Simulation summary

At the r2SCAN ΔSCF on r2SCAN+rVV10 geometries level, a surface Mo atom (bonded to H and 10 Mo, and to C of the adsorbate; 0.2 Å above the adsorbate-free surface's top heavy atom) beside intact adsorbed InMe3 on clean Mo(110) surface (coverage 0.89 per nm²) (remark: its lab check passed, but had no case like this; partly dissociated, with a bond stretched by over 18%; at best metastable, as a reacted form is lower) shows a Mo 3d5/2 binding energy (referenced to the Fermi level, calibrated to one measured line) of 227.97 eV, a molybdenum 3d5/2 core-electron binding energy shift (ΔCEBE) from the same level in the substrate of 0.07 eV, a Mo 3d5/2 BE shift from the substrate line (initial-state part only) of 0.19 eV and a final-state contribution to the Mo 3d5/2 core-level shift relative to the substrate peak of -0.12 eV.